First-principles data

Crystal; Symmetry; System; Theory; Result
Pt4Ag; I4/m; -; HSE; density of electronic states g(E) within roughly 0.2 eV on either side of the Fermi level 0.530 states/eV per atom
L21 TaNi2Al; -; -0.5% biaxial strain in the (001) plane; HSE; "density of electronic states g(E) within roughly 0.2 eV on either side of the Fermi level 0.363 states/eV per atom; mean Fermi velocity ⟨vF⟩ 5.300 10⁵ m/s; strain energy per atom 0.317 meV per atom; mean biaxial stress (tension positive) -0.824 GPa"